{"compound": "SbNbS₄", "space_group": "P-6m2, hexagonal", "method": "vdW-DF", "density of states within about 0.4 eV of the Fermi energy [states/eV per atom]": 0.550}
{"compound": "MgZn₂O₃", "space_group": "Pmm2, orthorhombic", "system": "nitrogen atom occupying an oxygen lattice site (site 4 of 4), 1-in-24 replacement", "method": "DFT (PBE)", "total spin moment per cell [μ_B]": 1, "maximum local spin moment [μ_B]": 0.506}
{"compound": "CrCl₃", "space_group": "P3₂12, trigonal", "system": "neutral chromium vacancy defect (site 1 of 2), 24-atom simulation cell", "method": "rev-vdW-DF2", "total spin moment per cell [μ_B]": 12, "maximum local spin moment [μ_B]": 2.819}
{"compound": "KI", "space_group": "Immm, orthorhombic", "system": "tellurium atom occupying an iodine lattice site, doped at 1 in 16, biaxially strained by -2.25% in the (110) plane", "method": "r²SCAN0", "calculated largest spacing between adjacent energy levels near the Fermi level [eV]": 2.870, "calculated energy gap between occupied and unoccupied states [eV]": 2.411, "total spin moment per cell [μ_B]": 1, "maximum local spin moment [μ_B]": 0.482, "expt.": "undoped KI (NaCl structure, Fm-3m): band gap 6.07 eV"}
{"compound": "Ta2Nb2MoWP6", "space_group": "Amm2", "method": "SevenNet-0 (machine-learned potential)", "formation energy from the elements [eV/atom]": -0.81}
{"compound": "WSiC2", "space_group": "P3m1", "system": "In substituting for W (site 2 of 2), 12.5% In", "method": "WC", "density of states within about 0.4 eV of the Fermi energy [states/eV per atom]": 0.361}
{"compound": "GaAlO₃", "space_group": "R-3, rhombohedral", "method": "DFT (LDA)", "formation energy from the elements [eV/atom]": -2.87}
{"compound": "Ge₂SiN₄", "space_group": "I-42d, tetragonal", "system": "gallium atom occupying a germanium lattice site, 1-in-8 replacement", "method": "DFT (r2SCAN)", "substitution energy E_sub [eV]": 0.66}
{"compound": "Sb2Te3", "system": "sheet", "method": "DFT (PBEsol)", "ionization potential (IP) [eV]": 4.85}
{"compound": "AgBiAsI(11-20) surface", "space_group": "P3m1, trigonal", "system": "8.5 Å thick film", "method": "DFT (PBE)", "E_vac − E_CBM [eV]": 4.53}
{"compound": "TiVW2N2", "space_group": "Imm2", "system": "(100) surface, 6.3 Å film", "method": "r²SCAN+rVV10", "remark": "doubtful: it includes the strain energy of another functional's geometry", "surface energy [J/m2]": 2.40}
{"compound": "In₂NAs(11-20) surface", "space_group": "P3m1, trigonal", "system": "3.9 Å thick film", "method": "PBE+D4", "E_vac − E_CBM [eV]": 3.68}
{"compound": "HfZrAs4", "space_group": "Pmn21", "system": "(100) surface, 7.3 Å film", "method": "PET-OMat-S (machine-learned potential)", "surface energy [J/m2]": 1.06}
{"compound": "LiAlO2", "space_group": "P41212", "system": "(001) surface, 7.8 Å film", "method": "revTPSS", "remark": "doubtful: it includes the strain energy of another functional's geometry", "surface energy [J/m2]": 1.67}
{"compound": "GaAlAs2", "space_group": "P3m1", "system": "(11-20) surface, 8.1 Å film", "method": "HSE06@PBE", "calculated Eg (direct) [eV]": 2.308}
{"compound": "AlCl₃", "system": "neutral aluminum antisite on the chlorine site in a sheet, 32-atom simulation cell", "method": "DFT (PBEsol)", "remark": "doubtful", "ionization potential (IP) [eV]": 4.99}